First-principles data

optB86b-vdW predicts that MnCl₂ [C2/m, #12] has a largest local spin magnetic moment μ_spin of 4.424 Bohr magnetons.
GGA-PBE gives AlBi2FeO6 [R3] (on the lattice of ScBi2FeO6) a largest local spin magnetic moment μ_spin of 4.121 Bohr magnetons.
PW91 predicts that CsTiBr₃ [P6₃/mmc, #194] (+3% isotropic strain within the (0001) plane) (remark: doubtful: the k-mesh, or the interpolation on it, may be too coarse) has a largest local spin magnetic moment μ_spin of 1.238 Bohr magnetons.
r²SCAN predicts that MnSbO₃ [C2/m, #12] has a largest local spin magnetic moment μ_spin of 3.900 Bohr magnetons.